TlTaWO6 in Ima2
functional: HSE
theoretical minimum vertical gap between the valence and conduction bands: 4.71 eV

orthorhombic Cs2CeO3 (cesium cerium oxide) in Cmc21, no. 36
functional: HSE
theoretical minimum vertical gap between the valence and conduction bands: 4.12 eV
density ρ: 5.20 g/cc
energy above the convex hull of competing phases: -40 meV atom⁻¹

orthorhombic SrZn2O3 (strontium zinc oxide) in Pnma, no. 62
functional: r²SCAN
theoretical minimum vertical gap between the valence and conduction bands: 2.07 eV

monoclinic Ag8In7IrTe8Se8 in C2, no. 5
functional: HSE
theoretical minimum vertical gap between the valence and conduction bands: 0.71 eV

monoclinic Sr2MgTeO6 in C2/m, no. 12
functional: HSE
theoretical minimum vertical gap between the valence and conduction bands: 4.66 eV

Ba2AgO3 in Immm
functional: HSE
theoretical minimum vertical gap between the valence and conduction bands: 1.31 eV

tetragonal Ba3Ta2O8 (barium tantalum oxide) in I41/a, no. 88
functional: HSE
theoretical minimum vertical gap between the valence and conduction bands: 5.51 eV
theoretical electronic band gap Eg with SOC included: 5.47 eV
density ρ: 7.22 g/cc
energy above the convex hull of competing phases: 111 meV atom⁻¹

tetragonal GaAlSb2 (gallium aluminum antimonide) in P-4m2, no. 115
functional: HSE
theoretical minimum vertical gap between the valence and conduction bands: 1.22 eV
theoretical electronic band gap Eg with SOC included: 0.84 eV